Crystal	System	Functional	Remark	Stable charge state for E_F from E_V to E_C in GaN [e]
Ga replacing Al near the interface between an Al2O3 overlayer and GaN(0001)	a-Al2O3/GaN(000-1) N-face, interface 2, 0.9 Å into the a-Al2O3, site bonded to 1 N and 3 O	r2SCAN meta-GGA	one site in one model; shallow levels aren't counted	0.00
near-interface H_i at the GaN(1-100)/Si3N4 interface	4.6 Å deep in the amorphous Si3N4 measured from interface #2, number of bonds: 1 to N for charge +1 e, 1 to Si for charge -1 e	TASK	one site in one model; shallow levels aren't counted	1